Simulation summary

amorphous In-Ga-Zn oxide (In:Ga:Zn = 2:1:2), Zn atom (bonded to 4 O; 3.78 Å from the defect) at an O vacancy (charge 0; the missing O was bonded to 2 Ga and 1 Zn; nearest metals Ga at 1.4 Å, Ga at 1.7 Å, Zn at 2.0 Å, Zn at 3.0 Å and In at 3.2 Å) by DFT-r2SCAN (remark: not checked against measurements; a learned potential made the glass; with the core hole its sign may differ) -> Zn 1s binding energy shift in the initial-state approximation, relative to the Zn mean in the pristine film 0.11 eV, initial-state Zn 1s core-level shift (CLS) from the same atom's binding energy in the pristine structure 0.01 eV
bare Mo(110), one impact of a neutral 15 eV Ar atom, incident along the normal, aimed at a point 0.1 Å from the highest Mo atom, on a line that passes 0.10 Å from Mo at the top and 1.47 Å from Mo 2.1 Å below the top, slab at 0 K by r2SCAN molecular dynamics (remark: one trajectory, not a mean) -> final kinetic energy Ek of the atoms left behind after a 310 fs simulation 3.32 eV, ΔE_pot(t_end = 310 fs) 5.26 eV, total energy absorbed by the damping that represents the bulk at the final time of 310 fs 2.27 eV
gas-phase reaction HfCp(NMe2)3 + H2O → Hf(NMe2)3(OH) + CpH by transition-state theory on ωB97M-V//PBE0-D3(BJ) (remark: not checked against measurements; the barrier from the reactants' complex may be much higher) -> common logarithm of the pseudo-unimolecular rate constant in s⁻¹ at 200 °C with the co-reactant at 100 Pa -6.0, common logarithm of the pseudo-unimolecular rate constant in s⁻¹ at 300 °C with the co-reactant at 100 Pa -4.5, common logarithm of the pseudo-unimolecular rate constant in s⁻¹ at 400 °C with the co-reactant at 100 Pa -3.5
ZrAl3 (I4/mmm), migration of a lattice Zr atom into a neighboring V_Zr site, D0_23 structure, jump vector (0, 0, -0.24) in fractional coordinates, jump length 4.09 Å by LAK + a wind-force scattering model (remark: the same calculation in r2SCAN missed its lab check; may depend on the cell's size; the crystal distorts easily, so it may depend on the cell; another atom leaves its site on the way; its sign is often wrong in transition metals) -> wind effective charge–resistivity product K for current along the hop direction (negative if the atom is pushed with the electrons) -312 μΩ·cm